compound, space group, method, spin splitting of the valence band [meV], valence-band linear Rashba/Dresselhaus spin-splitting coefficient [eV Å], spin splitting ΔCB [meV], spin-splitting coefficient αCB [eV Å]
C12H9BrN2, P-1, r²SCAN with spin–orbit coupling, 0.00, 0.00, 0.00, 0.00